DFT results

HSE predicts that Pd$_{3}$NiNa$_{4}$O$_{8}$ (C2/m) has a calculated band gap of 1.29 eV.